DFT results

compound  space group  system  theory  result
Bi1 Cs1 F6 Zn1  P312  -1% biaxial strain in the (10-10) plane  G0W0+BSE  ground-state direct-exciton binding energy 1.799 eV; lowest bright exciton energy 6.307 eV; index of refraction at 589 nm (excitons included) 1.533
ordered Mg2Sn0.5Ge0.5O4  P3m1  -  HSE06+BSE  ground-state direct-exciton binding energy 0.642 eV; index of refraction at 589 nm (excitons included) 1.908